Calculations on an m-Hf0.5Zr0.5O2 (011) slab in vacuum (P21/c, 8 cation layers) (cations ordered in alternating Hf and Zr planes, 2 H2O per surface, in-plane cell area 38 Å²) with one-shot HSE06 on r2SCAN+rVV10 orbitals and geometries (remark: the same calculation in r2SCAN+rVV10 missed its lab check) yield a surface energy per unit area (mean of both faces, relative to the crystal and free H2O at 0 K) of 0.15 J/m2 and a ΔE per adsorbed H2O with respect to the clean film (negative when adsorption is favored) of -1.642 eV.
With LDA on r2SCAN+rVV10 geometries, we obtain for a polar o-phase (Pca21) HfO2 (100) film with 4 layers of metal ions and vacuum on both sides (c as the polar axis, uptake of 2 H2O per surface in a 25 Å² cell) (remark: the same calculation in r2SCAN+rVV10 missed its lab check) a surface energy per unit area (mean of both faces, relative to the crystal and free H2O at 0 K) of -0.42 J/m2 and a ΔE per adsorbed H2O with respect to the clean film (negative when adsorption is favored) of -1.818 eV.
With r2SCAN+rVV10, we obtain for a Pbcn ZrO2 (001) slab in vacuum (6 cation layers) (hkl in the 5.0 × 5.6 × 5.2 Å cell setting, 2 H2O/28 Å² adsorbed on each face) (remark: this method missed its lab check; the Pbcn crystal isn't quite a minimum; it may have no barrier to the lower form; only metastable) a surface energy per unit area (mean of both faces, relative to the crystal and free H2O at 0 K) of -0.21 J/m2.